Cs2RbHf3Ge3SbO16 (space group Cm), gap: HSE06, wavelength: 589, thickness: 500
functional: r²SCAN with independent particles and HSE06's gap, where absorption reaches 1 per μm
photon energy at which absorption reaches 1 per μm: 5.32 eV

MgNiO2 (space group R-3m), temperature: 300
functional: r²SCAN+U
remark: without scattering by spins
lattice thermal conductivity in its best direction at 300 K by the Boltzmann equation in r2SCAN+U: 22.96 W/(m K)
mean lattice thermal conductivity with one isotope of each element at 300 K by the Boltzmann equation in r2SCAN+U: 21.48 W/(m K)
lattice thermal conductivity along a at 300 K by the Boltzmann equation in r2SCAN+U: 22.96 W/(m K)
lattice thermal conductivity along b at 300 K by the Boltzmann equation in r2SCAN+U: 22.96 W/(m K)
lattice thermal conductivity along c at 300 K by the Boltzmann equation in r2SCAN+U: 15.22 W/(m K)

Be7GeN6 (space group C222)
functional: r²SCAN
net moment: 0.0 μB per atom

DyMg3Ni8 (space group R3m)
functional: r²SCAN
energy of formation: -0.3 eV per atom

Mo3Pd4 (space group R-3)
functional: r²SCAN
root-mean-square Fermi velocity: 2.05 10⁵ m/s
plasma frequency along a: 2.70 eV
plasma frequency along b: 2.70 eV
plasma frequency along c: 2.81 eV

CuScO3 (space group Pnma)
functional: r²SCAN+U+rVV10
computed band gap: 1.4 eV

FeZn (space group P4/mmm), (001) surface
functional: r²SCAN
surface energy: 2.0 J/m²

Ti3Nb3SbTe13 (space group R3m)
functional: r²SCAN+rVV10
density: 7.64 g/cm³
energy above competing phases: 39 meV/atom
cohesive energy: 4.12 eV/atom

C22H3 (space group P-1)
functional: r²SCAN+rVV10
shear modulus: 103 GPa
Young's modulus: 247 GPa

SrV2O6 (space group C2/m)
functional: r²SCAN
density: 3.43 g/cm³
energy above competing phases: 18 meV/atom
cohesive energy: 5.93 eV/atom

Zn3BeS4 (space group P-4m2)
functional: r²SCAN
volume: 18 Å³ per atom

La5YO6Te3 (space group Imm2)
functional: Meep, on r²SCAN+rVV10 with the gap of HSE06
wire-grid extinction ratio at 193 nm: 34.8 dB
wire-grid transmittance at 193 nm: 25 %

(111)-oriented Mo3Ir surface (space group Pm-3n)
functional: r²SCAN
work function: 4.3 eV

MgIr8Al7 (space group R-3m)
functional: r²SCAN
density: 13.46 g/cm³
energy above competing phases: -2 meV/atom
cohesive energy: 6.25 eV/atom
states at Fermi level: 0.10 per eV per atom

CdGa2GeAs4 (space group I-4), temperature: 300
functional: Boltzmann equation in PET-MAD, on a structure that the potential relaxed and DFT didn't
share of the lattice thermal conductivity that is tunnelling between modes at 300 K by the Boltzmann equation in a learned potential: 1.05 %
share of the heat-carrying phonons' scattering that is by four-phonon collisions at 300 K by the Boltzmann equation in a learned potential: 9.9 %
free path beyond which half of the heat is carried at 300 K by the Boltzmann equation in a learned potential: 195.4 nm
lattice thermal conductivity along a at 300 K by the Boltzmann equation in a learned potential: 12.09 W/(m K)
lattice thermal conductivity along b at 300 K by the Boltzmann equation in a learned potential: 12.09 W/(m K)
lattice thermal conductivity along c at 300 K by the Boltzmann equation in a learned potential: 10.36 W/(m K)

delafossite silver cobalt oxide (space group R-3m), temperature: 300, grain: 50, mass of: O, mass: 48.0
functional: Boltzmann equation in r²SCAN+U, with O's mass set to 48
mean lattice thermal conductivity in grains of 50 nm at 300 K by the Boltzmann equation in r2SCAN+U, with one element's mass changed: 23.05 W/(m K)

Ba6Sn2OS (space group P21/c)
functional: r²SCAN
shear modulus: 16 GPa
Young's modulus: 42 GPa

Sc2MoTc3 (space group P63/mmc)
functional: DFT-LDA
volume: 16 Å³ per atom

V2Co3Sn2 (space group I4/mmm)
functional: r²SCAN+DMFT at 600 K with a fixed double counting
remark: with mostly assumed scattering
paramagnet's electronic thermal conductivity at 600 K by DMFT: 16.7 W/(m K)

LiCd3 (space group Pm-3m)
functional: DFT-LDA
volume: 18 Å³ per atom

Ir2SnSb4Te (space group Pnnm)
functional: r²SCAN
energy of formation: -0.4 eV per atom

Y2AsBr2 (space group P63/mmc)
functional: vdW-DF3-opt2
computed band gap: 0.0 eV

almandine (Fe3Al2Si3O12)
functional: r²SCAN+U
remark: the magnetic order is undecided
net moment: 0.0 μB per atom

CaAlO(BO3) (space group Pccn)
functional: r²SCAN
shear modulus: 28 GPa
Young's modulus: 77 GPa

(001)-oriented ZnGaAlO4 surface (space group Imma)
functional: r²SCAN
surface energy: 1.5 J/m²

NaAu3Ga4S8 (space group Pbam)
functional: r²SCANh
computed band gap with spin-orbit coupling: 2.50 eV
density: 5.34 g/cm³
energy above competing phases: 27 meV/atom

CsMg6Al5Te14 (space group P1)
functional: HSE
computed band gap: 3.0 eV

(01-15)-oriented BaSn7S8 surface (space group R3)
functional: r²SCAN+rVV10
remark: perhaps lowered by a distortion
surface energy: 0.5 J/m²

Sc2TcBe (space group Fm-3m)
functional: r²SCAN
net moment: 0.0 μB per atom

lithium disilicate (Li2Si2O5) (space group Imm2)
functional: r²SCAN
shear modulus: 39 GPa
Young's modulus: 99 GPa
experimental value: Li2Si2O5 (amorphous): shear modulus 30 GPa, Young's modulus 81.1 GPa

TeSe2 (space group R-3m)
functional: r²SCAN+rVV10
volume: 28 Å³ per atom

Sc4B4CO (space group R3m)
functional: GGA-PBEsol
shear modulus: 161 GPa
Young's modulus: 374 GPa